MoP (molybdenum phosphide) (P$\bar{6}$m2), Mn impurity, rich limits set by the pure elements or spontaneous vacancies, ignoring other compounds
functional: r²SCAN
remark: this method missed its lab check; this route is in doubt
equilibrium activation energy of diffusion by P vacancies, from its most stable site (Mo-rich): 4.36 eV
equilibrium activation energy of diffusion by P vacancies, from its most stable site (P-rich): 8.60 eV